Calculated properties

CaAuRuSi2 (I-4m2) by HISS => mean atomic volume 17.0 Å3/atom
Na₂PtI₆ (R3̄) by HLE16 => average electron effective mass 1.91 m_e
Si₅C (I4̄m2), (001)-plane biaxial strain: +1.5% by PBEsol => mean atomic volume 16.6 Å3/atom
Ti2CoPb (F-43m) by LDA (remark: without LO-TO splitting) => ω_max(Γ) 249 cm-1
Mg₃Pd₃In (R3̄m) by HISS => density of electronic states g(E) within roughly 0.2 eV on either side of the Fermi level 0.281 states/eV per atom
ScRhPtPd (Pmmm) by PBEsol => incompressibility 202 GPa
Cu₂CdSiSe₄ (Pmn2₁), +3% [010] uniaxial strain by HSE06 => lowest optical phonon frequency at Γ (imaginary shown as negative) 43.81 cm-1
MgRh2ZnGa2 (P-3m1) by PET-MAD-S 1.6 (machine-learned potential) => c44 42.82 GPa, Poisson's ratio (Voigt–Reuss–Hill average) 0.334, polycrystalline P-wave velocity 4.704 km s⁻¹, speed of sound (shear waves, polycrystal) 2.350 km s⁻¹, ΘD (elastic) 323.4 K
SrCaBr2 (R-3m) by HSE06 => density of electronic states g(E) within roughly 0.2 eV on either side of the Fermi level 0.398 states/eV per atom, ⟨vF⟩ 3.673 10⁵ m/s, modulus of rigidity (Hill average) 3.87 GPa, E_VRH 9.80 GPa, c11 19.32 GPa, c12 6.40 GPa
chalcopyrite BeSiP₂ by r2SCAN (remark: without LO-TO splitting) => ω_max(Γ) 593 cm-1
PbLaAgSeTe₂ (Cmcm) by BLYP => mean atomic volume 33.3 Å3/atom
Sc₂C (discandium carbide) (Fd3̄m) by PBEsol => density of electronic states g(E) within roughly 0.4 eV on either side of the Fermi level 0.796 states/eV per atom
Hf₂NbZn (P4/mmm) by rSCAN => formation energy -0.09 eV atom⁻¹
Sn₇S₂Se₂Te₃ (R3̄m) by PET-OMat-S (machine-learned potential) => c44 38.92 GPa, Poisson's ratio (Voigt–Reuss–Hill average) 0.290, polycrystalline P-wave velocity 3.583 km s⁻¹, speed of sound (shear waves, polycrystal) 1.949 km s⁻¹, ΘD (elastic) 210.8 K
LaCuSi (P-6m2), on the lattice of LaZnSi by HSE06 => electron spin polarization in an energy window around EF 53.70 %, maximum site-projected spin moment 0.070 μ_B
Sc₃Ga (Pm3̄m) by PBEsol => c44 47.84 GPa, ħω_p (directional average) 3.584 eV, mean ρ0 × λ over crystal directions 10.42 10⁻¹⁶ Ω m², Poisson's ratio (Voigt–Reuss–Hill average) 0.252, polycrystalline P-wave velocity 5.406 km s⁻¹, speed of sound (shear waves, polycrystal) 3.114 km s⁻¹
MgZnSi₂P₄ (Cm) by vdW-DF2 => calculated energy gap 0.59 eV
Sn₆SiGe₅ (Cm) by PBEsol (remark: doubtful: it relaxed to a cell whose proportions differ from the given one's by over 8%) => calculated energy gap 0.00 eV
SrB₂PtO₆ (R3̄), under 2 GPa pressure by revPBE0 => calculated lowest direct bandgap 5.037 eV
ScAgCuIn (F4̄3m) by SCAN => density of electronic states g(E) within roughly 0.2 eV on either side of the Fermi level 0.351 states/eV per atom, ⟨vF⟩ 6.600 10⁵ m/s
AlP (aluminum phosphide) (P4₂/mnm) by GFN1-xTB (tight binding) (remark: without LO-TO splitting) => ω_max(Γ) 395 cm-1
InAlB2SbP3 (Pmm2) by r2SCAN+SOC => density of electronic states g(E) within roughly 0.4 eV on either side of the Fermi level 0.146 states/eV per atom, ΔH_mix relative to InAlB₂P₄ (Pmm2) and InAlB₂Sb₄ (Pmm2) 36.39 meV/atom
Sr₃AlPO₃ (P6₃/mmc) by r2SCAN+D4 (remark: doubtful) => hole eff. mass (directional harmonic avg.) 1.094 m_e
MgLa₂Y (P4mm), (001)-plane biaxial strain: -0.8% by MACE-MPA-0 (machine-learned potential) => lowest optical phonon frequency at Γ (imaginary shown as negative) 61.88 cm-1